Computed values

r²SCAN run on Li4Cs2Br5Cl in I-42m finished: formation energy per atom = -2.0 eV atom⁻¹
GGA-PBEsol run on InCdAsS in R3m finished: formation energy per atom = -0.4 eV atom⁻¹
PBEsol+D3(BJ) run on AuSr2O2Br in R-3m (remark: doubtful: it includes the strain energy of another functional's geometry) finished: formation energy per atom = -2.1 eV atom⁻¹
HSE run on SrPt2ZnCd in I-4m2 (remark: doubtful: it includes the strain energy of another functional's geometry) finished: formation energy per atom = -0.7 eV atom⁻¹
r²SCAN run on Al3InP2As2 in Pmm2 finished: formation energy per atom = -0.6 eV atom⁻¹
SCAN run on PdAgP in F-43m finished: formation energy per atom = 0.0 eV atom⁻¹
LDA run on Al3CuCa2 in R-3m finished: formation energy per atom = -0.3 eV atom⁻¹
PET-MAD-S 1.6 (machine-learned potential) run on InLiTe2 in R-3m finished: formation energy per atom = -0.7 eV atom⁻¹
rVV10 run on PtSn3S4Se2Te2 in Cm finished: formation energy per atom = -0.3 eV atom⁻¹
vdW-DF-cx run on Cd2GeS4 in I-42m (remark: doubtful: it includes the strain energy of another functional's geometry) finished: formation energy per atom = -0.6 eV atom⁻¹
r²SCAN run on PbSn2Si in C2 finished: formation energy per atom = 0.2 eV atom⁻¹
GGA-PBEsol run on Cu4ScY in C2/m finished: formation energy per atom = -0.2 eV atom⁻¹
OFR2 run on Ag2RuZr in P4/mmm (remark: doubtful: it includes the strain energy of another functional's geometry) finished: formation energy per atom = -0.1 eV atom⁻¹
HSE run on Cd2Ge2AsP3 in C2 finished: formation energy per atom = -0.2 eV atom⁻¹
r²SCAN run on FrCsPb2F6 in Fm-3m finished: formation energy per atom = -2.7 eV atom⁻¹
r²SCAN run on TaLaBa2Se6 in R-3 finished: formation energy per atom = -1.8 eV atom⁻¹
HSE run on Hf3GeC in Cmcm finished: formation energy per atom = -0.9 eV atom⁻¹
r²SCAN run on GaCd2AgTe4 in I-42m finished: formation energy per atom = -0.4 eV atom⁻¹
mBEEF run on Zn5InGe in P4/mmm (remark: doubtful: it includes the strain energy of another functional's geometry) finished: formation energy per atom = 0.1 eV atom⁻¹
r²SCAN run on YLi2O6I in R-3 finished: formation energy per atom = -1.9 eV atom⁻¹
LDA run on AlZn2PdLa in Imm2 (remark: doubtful: it includes the strain energy of another functional's geometry) finished: formation energy per atom = -0.5 eV atom⁻¹
HSE run on SnZr6Zn in P-6m2 (remark: doubtful: it includes the strain energy of another functional's geometry) finished: formation energy per atom = -0.2 eV atom⁻¹
HSE run on WRuAg2 in Ama2 (remark: doubtful: it includes the strain energy of another functional's geometry) finished: formation energy per atom = 0.6 eV atom⁻¹
LDA run on C15 V2Ta in Fd-3m finished: formation energy per atom = -0.1 eV atom⁻¹
GGA-PBEsol run on Al3Ag2Ti in Pm finished: formation energy per atom = -0.2 eV atom⁻¹
SG4 run on Zn2Cd2S3Te in R3m finished: formation energy per atom = -0.5 eV atom⁻¹
LDA run on AgRe3 in Cmmm finished: formation energy per atom = 0.5 eV atom⁻¹
SCAN run on BiInSb2Se2Te4 in Pm (remark: doubtful: it includes the strain energy of another functional's geometry) finished: formation energy per atom = -0.2 eV atom⁻¹
LAK run on BeMgGe2P4 in I-4 (remark: doubtful: it includes the strain energy of another functional's geometry) finished: formation energy per atom = -0.3 eV atom⁻¹
r2SCAN+SOC run on TiHf3C2Ge2 in P3m1 finished: formation energy per atom = -0.9 eV atom⁻¹
rVV10 run on Co4YMg in F-43m finished: formation energy per atom = -0.2 eV atom⁻¹
LDA run on HgPb3Te4 in P4/mmm (remark: doubtful: it includes the strain energy of another functional's geometry) finished: formation energy per atom = -0.2 eV atom⁻¹